First-principles data

When the (001) surface of La2MgRh4Ge3 (P-4m2) (slab: large) is calculated with r²SCAN, the r²SCAN adsorption energy of S is -2.757 eV.
We ran r²SCAN on the (001) surface of stannite Cu2ZnGeS4 (I-42m) (slab: large) and found that its r²SCAN adsorption energy of S is 1.14 eV.
When orthorhombic Sr₃Rh₈B₆ (Fmmm, No. 69) is calculated with r²SCAN (remark: −2.45 eV on another face), the r²SCAN adsorption energy of S is -3.29 eV.
We ran r²SCAN on the (001) surface of La2NiSi (Amm2) (slab: large) and found that its r²SCAN adsorption energy of S is -3.68 eV.
We ran r²SCAN on the orthorhombic Fe₃Ni₃Pt₂(112) surface (Pmmm, No. 47) (slab: large) and found that its r²SCAN adsorption energy of S is -2.09 eV.
We ran r²SCAN on the cubic UNi(100) surface (I2₁3, No. 199) (slab: large) and found that its r²SCAN adsorption energy of S is -3.013 eV.
We ran r²SCAN on Pd4Ag3 (C2/m) (slab: large) (remark: −1.79 eV and −1.35 eV on other faces) and found that its r²SCAN adsorption energy of S is -1.669 eV.